## wurtzite GaN with 12.5% Mg and 12.5% Hf on the cation sublattice, zero stress, one Ga$_{36}$Mg$_6$Hf$_6$N$_{48}$ special quasirandom structure (SQS), single-domain
r2SCAN+rVV10 results
piezoelectric tensor component e33 at fixed internal coordinates: -0.79 C/m²
internal-strain contribution to the piezoelectric constant e33: 2.32 C/m²
C33 (clamped-ion): 404 GPa

## wurtzite AlN containing 16.7 at.% yttrium relative to total cations, (0001) film, -1% biaxial strain, one Al$_{40}$Y$_8$N$_{48}$ SQS, single-domain
r2SCAN+rVV10 results
piezoelectric tensor component e33 at fixed internal coordinates: -0.55 C/m²
internal-strain contribution to the piezoelectric constant e33: 2.14 C/m²
C33 (clamped-ion): 422 GPa

## vacancy-compensated La-doped Pca2₁ HfO$_2$, La on 12.5% of cation sites and vacancies on 3.12% of O sites, (001) thin film under 0% epitaxial strain, equal biaxial, one Hf$_{28}$La$_4$O$_{62}$ SQS supercell, single-domain, Cartesian 1 along the longest lattice vector of the polar cell, 3 along +P with fluorite as the zero of polarization
r2SCAN+rVV10 results
piezoelectric tensor component e33 at fixed internal coordinates: 0.46 C/m²
internal-strain contribution to the piezoelectric constant e33: -1.11 C/m²
C33 (clamped-ion): 429 GPa

## polar orthorhombic (Pca21) HfO2 with Sr on 3.12% of the cation sites and compensating vacancies on 1.56% of the O sites, (001) film at +2% biaxial strain, one quasi-random Hf31SrO63 cell, single domain, axis 1 the long one and 3 along the polarization as counted from fluorite
r2SCAN+rVV10 results
piezoelectric tensor component e33 at fixed internal coordinates: 0.53 C/m²
internal-strain contribution to the piezoelectric constant e33: -2.59 C/m²
C33 (clamped-ion): 422 GPa

## wurtzite Al$_{0.83}$Sc$_{0.17}$N containing 4.17 at.% yttrium relative to total cations, zero stress, one Al$_{38}$Sc$_8$Y$_2$N$_{48}$ special quasirandom structure (SQS), single-domain
r2SCAN+rVV10 results
piezoelectric tensor component e33 at fixed internal coordinates: -0.50 C/m²
internal-strain contribution to the piezoelectric constant e33: 2.46 C/m²
C33 (clamped-ion): 400 GPa

## polar Pca2₁ orthorhombic Hf$_{0.5}$Zr$_{0.5}$O$_2$, (011) thin film under +2% epitaxial strain, equal biaxial, one Hf$_{16}$Zr$_{16}$O$_{64}$ SQS supercell, single-domain, Cartesian 1 along the longest lattice vector of the polar cell, 3 along +P with fluorite as the zero of polarization
r2SCAN+rVV10 results
piezoelectric tensor component e33 at fixed internal coordinates: 0.62 C/m²
internal-strain contribution to the piezoelectric constant e33: -2.37 C/m²
C33 (clamped-ion): 418 GPa

## polar orthorhombic Hf$_{0.5}$Zr$_{0.5}$O$_2$ (space group Pca2_1) with 6.25% of the cations replaced by Nb and 3.12% of the anions replaced by N, cell and ions relaxed to zero stress, single Hf$_{15}$Zr$_{15}$Nb$_2$O$_{62}$N$_2$ SQS cell, single-domain state, 1 along the long axis, 3 along P measured from the fluorite phase
r2SCAN+rVV10 results
piezoelectric tensor component e33 at fixed internal coordinates: 0.64 C/m²
internal-strain contribution to the piezoelectric constant e33: -2.17 C/m²
C33 (clamped-ion): 444 GPa

## wurtzite AlN with Sc on 50% of the cation sites, (0001) film at 0% biaxial strain, one quasi-random Al24Sc24N48 cell, single domain
r2SCAN+rVV10 results
piezoelectric tensor component e33 at fixed internal coordinates: -0.36 C/m²
internal-strain contribution to the piezoelectric constant e33: 4.31 C/m²
C33 (clamped-ion): 317 GPa

## wurtzite GaN with 8.33% Be and 8.33% Sn on the cation sublattice, zero stress, one Ga$_{40}$Be$_4$Sn$_4$N$_{48}$ special quasirandom structure (SQS), single-domain
r2SCAN+rVV10 results
piezoelectric tensor component e33 at fixed internal coordinates: -0.81 C/m²
internal-strain contribution to the piezoelectric constant e33: 1.63 C/m²
C33 (clamped-ion): 455 GPa

## polar orthorhombic (Pca21) ZrO2 with Al on 3.12% of the cation sites, Y on 3.12% of the cation sites and compensating vacancies on 1.56% of the O sites, stress-free, one quasi-random Zr30AlYO63 cell, single domain, axis 1 the long one and 3 along the polarization as counted from fluorite
r2SCAN+rVV10 results
piezoelectric tensor component e33 at fixed internal coordinates: 0.59 C/m²
internal-strain contribution to the piezoelectric constant e33: -2.23 C/m²
C33 (clamped-ion): 422 GPa

## w-AlN with Mg at 12.5% of the metal sites and charge-balancing vacancies at 4.17% of the N sites, zero stress, one Al$_{42}$Mg$_6$N$_{46}$ special quasirandom structure (SQS), single-domain
r2SCAN+rVV10 results
piezoelectric tensor component e33 at fixed internal coordinates: -0.32 C/m²
internal-strain contribution to the piezoelectric constant e33: 2.04 C/m²
C33 (clamped-ion): 417 GPa

## Al$_{0.75}$Sc$_{0.25}$N (wurtzite, compensated vacancies, cation sites 4.17% vacant, N sites 4.17% vacant), zero stress, one Al$_{34}$Sc$_{12}$N$_{46}$ special quasirandom structure (SQS), single-domain
r2SCAN+rVV10 results
piezoelectric tensor component e33 at fixed internal coordinates: -0.34 C/m²
internal-strain contribution to the piezoelectric constant e33: 3.16 C/m²
C33 (clamped-ion): 349 GPa

## vacancy-compensated Sr-doped Pca2₁ ZrO$_2$, Sr on 6.25% of cation sites and vacancies on 3.12% of O sites, (111) thin film under 0% epitaxial strain, equal biaxial, one Zr$_{30}$Sr$_2$O$_{62}$ SQS supercell, single-domain, Cartesian 1 along the longest lattice vector of the polar cell, 3 along +P with fluorite as the zero of polarization
r2SCAN+rVV10 results
piezoelectric tensor component e33 at fixed internal coordinates: 0.55 C/m²
internal-strain contribution to the piezoelectric constant e33: -2.13 C/m²
C33 (clamped-ion): 399 GPa

## Hf$_{0.5}$Zr$_{0.5}$O$_2$:Te (Pca2₁, Te on 6.25% of cation sites), cell and ions relaxed to zero stress, single Hf$_{15}$Zr$_{15}$Te$_2$O$_{64}$ SQS cell, single-domain state, 1 along the long axis, 3 along P measured from the fluorite phase
r2SCAN+rVV10 results
piezoelectric tensor component e33 at fixed internal coordinates: 0.65 C/m²
internal-strain contribution to the piezoelectric constant e33: -1.75 C/m²
C33 (clamped-ion): 426 GPa

## cation-codoped polar orthorhombic Hf$_{0.5}$Zr$_{0.5}$O$_2$ containing Ga (12.5% of cation sites) and Ta (12.5% of cation sites), cell and ions relaxed to zero stress, single Hf$_{12}$Zr$_{12}$Ga$_4$Ta$_4$O$_{64}$ SQS cell, single-domain state, 1 along the long axis, 3 along P measured from the fluorite phase
r2SCAN+rVV10 results
remark: functionals disagree widely
piezoelectric tensor component e33 at fixed internal coordinates: 0.58 C/m²
internal-strain contribution to the piezoelectric constant e33: -2.70 C/m²

## wurtzite GaN containing 8.33 at.% gadolinium relative to total cations, (0001) film, +2% biaxial strain, one Ga$_{44}$Gd$_4$N$_{48}$ SQS, single-domain
r2SCAN+rVV10 results
piezoelectric tensor component e33 at fixed internal coordinates: -0.79 C/m²
internal-strain contribution to the piezoelectric constant e33: 2.13 C/m²
C33 (clamped-ion): 398 GPa

## wurtzite GaN containing 33.3 at.% lutetium relative to total cations, (0001) film, -3% biaxial strain, one Ga$_{32}$Lu$_{16}$N$_{48}$ SQS, single-domain
r2SCAN+rVV10 results
piezoelectric tensor component e33 at fixed internal coordinates: -0.97 C/m²
internal-strain contribution to the piezoelectric constant e33: 1.85 C/m²
C33 (clamped-ion): 386 GPa

## polar orthorhombic (Pca21) HfO2 with Y on 6.25% of the cation sites, compensating vacancies on 1.56% of the O sites and uncompensated vacancies on 1.56% of the O sites, stress-free, one quasi-random Hf30Y2O62 cell, single domain, axis 1 the long one and 3 along the polarization as counted from fluorite
r2SCAN+rVV10 results
piezoelectric tensor component e33 at fixed internal coordinates: 0.57 C/m²
internal-strain contribution to the piezoelectric constant e33: -1.99 C/m²
C33 (clamped-ion): 437 GPa

## wurtzite AlN with Mg on 12.5% of the cation sites and Hf on 12.5% of the cation sites, with the dopants filling whole columns along c, stress-free, Al36Mg6Hf6N48 cell, single domain
r2SCAN+rVV10 results
piezoelectric tensor component e33 at fixed internal coordinates: -0.41 C/m²
internal-strain contribution to the piezoelectric constant e33: 2.45 C/m²
C33 (clamped-ion): 418 GPa

## polar orthorhombic ZrO$_2$ (space group Pca2_1) with 3.12% of the cations replaced by Sc and 1.56% of the anions replaced by F, cell and ions relaxed to zero stress, single Zr$_{31}$ScO$_{63}$F SQS cell, single-domain state, 1 along the long axis, 3 along P measured from the fluorite phase
r2SCAN+rVV10 results
piezoelectric tensor component e33 at fixed internal coordinates: 0.64 C/m²
internal-strain contribution to the piezoelectric constant e33: -2.22 C/m²
C33 (clamped-ion): 419 GPa

## wurtzite AlN containing 33.3 at.% yttrium relative to total cations, zero stress, one Al$_{32}$Y$_{16}$N$_{48}$ special quasirandom structure (SQS), single-domain
r2SCAN+rVV10 results
piezoelectric tensor component e33 at fixed internal coordinates: -0.52 C/m²
internal-strain contribution to the piezoelectric constant e33: 2.62 C/m²
C33 (clamped-ion): 354 GPa

## ZrO$_2$:Ti (Pca2₁, Ti on 6.25% of cation sites), (001) thin film under 0% epitaxial strain, equal biaxial, one Zr$_{30}$Ti$_2$O$_{64}$ SQS supercell, single-domain, Cartesian 1 along the longest lattice vector of the polar cell, 3 along +P with fluorite as the zero of polarization
r2SCAN+rVV10 results
piezoelectric tensor component e33 at fixed internal coordinates: 0.67 C/m²
internal-strain contribution to the piezoelectric constant e33: -2.84 C/m²
C33 (clamped-ion): 426 GPa

## polar orthorhombic (Pca21) HfO2 with Zr on 25% of the cation sites, with the dopants filling adjacent cation planes in turn, normal to the polar phase's c axis, stress-free, Hf24Zr8O64 cell, single domain, axis 1 the long one and 3 along the polarization as counted from fluorite
r2SCAN+rVV10 results
piezoelectric tensor component e33 at fixed internal coordinates: 0.63 C/m²
internal-strain contribution to the piezoelectric constant e33: -2.08 C/m²
C33 (clamped-ion): 447 GPa

## wurtzite AlN containing 4.17 at.% ytterbium relative to total cations, zero stress, one Al$_{46}$Yb$_2$N$_{48}$ special quasirandom structure (SQS), single-domain
r2SCAN+rVV10 results
piezoelectric tensor component e33 at fixed internal coordinates: -0.45 C/m²
internal-strain contribution to the piezoelectric constant e33: 2.03 C/m²
C33 (clamped-ion): 457 GPa

## vacancy-compensated B-doped Pca2₁ Hf$_{0.5}$Zr$_{0.5}$O$_2$, B on 6.25% of cation sites and vacancies on 1.56% of O sites, cell and ions relaxed to zero stress, single Hf$_{15}$Zr$_{15}$B$_2$O$_{63}$ SQS cell, single-domain state, 1 along the long axis, 3 along P measured from the fluorite phase
r2SCAN+rVV10 results
piezoelectric tensor component e33 at fixed internal coordinates: 0.57 C/m²
internal-strain contribution to the piezoelectric constant e33: -1.78 C/m²
C33 (clamped-ion): 453 GPa

## vacancy-compensated Y-doped Pca2₁ HfO$_2$, Y on 12.5% of cation sites and vacancies on 3.12% of O sites, (111) thin film under 0% epitaxial strain, equal biaxial, one Hf$_{28}$Y$_4$O$_{62}$ SQS supercell, single-domain, Cartesian 1 along the longest lattice vector of the polar cell, 3 along +P with fluorite as the zero of polarization
r2SCAN+rVV10 results
piezoelectric tensor component e33 at fixed internal coordinates: 0.49 C/m²
internal-strain contribution to the piezoelectric constant e33: -1.13 C/m²
C33 (clamped-ion): 433 GPa

## wurtzite Zn$_{0.67}$Mg$_{0.33}$O containing 16.7 at.% beryllium relative to total cations, zero stress, one Zn$_{24}$Mg$_{16}$Be$_8$O$_{48}$ special quasirandom structure (SQS), single-domain
r2SCAN+rVV10 results
piezoelectric tensor component e33 at fixed internal coordinates: -0.45 C/m²
internal-strain contribution to the piezoelectric constant e33: 1.89 C/m²
C33 (clamped-ion): 316 GPa

## wurtzite AlN with Mg on 16.7% of the cation sites and Hf on 16.7% of the cation sites, (0001) film at 0% biaxial strain, one quasi-random Al32Mg8Hf8N48 cell, single domain
r2SCAN+rVV10 results
piezoelectric tensor component e33 at fixed internal coordinates: -0.45 C/m²
internal-strain contribution to the piezoelectric constant e33: 2.81 C/m²
C33 (clamped-ion): 397 GPa

## vacancy-compensated La-doped Pca2₁ ZrO$_2$, La on 12.5% of cation sites and vacancies on 3.12% of O sites, (111) thin film under 0% epitaxial strain, equal biaxial, one Zr$_{28}$La$_4$O$_{62}$ SQS supercell, single-domain, Cartesian 1 along the longest lattice vector of the polar cell, 3 along +P with fluorite as the zero of polarization
r2SCAN+rVV10 results
remark: the polar phase is strongly distorted
piezoelectric tensor component e33 at fixed internal coordinates: 0.42 C/m²
internal-strain contribution to the piezoelectric constant e33: -0.86 C/m²
C33 (clamped-ion): 416 GPa

## wurtzite GaN containing 50 at.% scandium relative to total cations, (0001) film, -1% biaxial strain, one Ga$_{24}$Sc$_{24}$N$_{48}$ SQS, single-domain
r2SCAN+rVV10 results
piezoelectric tensor component e33 at fixed internal coordinates: -0.85 C/m²
internal-strain contribution to the piezoelectric constant e33: 3.11 C/m²
C33 (clamped-ion): 324 GPa

## La–Al co-doped polar o-phase ZrO$_2$ (Pca2_1) with La on 6.25% and Al on 6.25% of cation sites, compensated by vacancies on 3.12% of O sites, cell and ions relaxed to zero stress, single Zr$_{28}$La$_2$Al$_2$O$_{62}$ SQS cell, single-domain state, 1 along the long axis, 3 along P measured from the fluorite phase
r2SCAN+rVV10 results
remark: the polar phase is strongly distorted
piezoelectric tensor component e33 at fixed internal coordinates: 0.49 C/m²
internal-strain contribution to the piezoelectric constant e33: -2.08 C/m²
C33 (clamped-ion): 423 GPa

## polar orthorhombic (Pca21) HfO2 with Mg on 3.12% of the cation sites and compensating vacancies on 1.56% of the O sites, (111) film at 0% biaxial strain, one quasi-random Hf31MgO63 cell, single domain, axis 1 the long one and 3 along the polarization as counted from fluorite
r2SCAN+rVV10 results
piezoelectric tensor component e33 at fixed internal coordinates: 0.58 C/m²
internal-strain contribution to the piezoelectric constant e33: -1.85 C/m²
C33 (clamped-ion): 447 GPa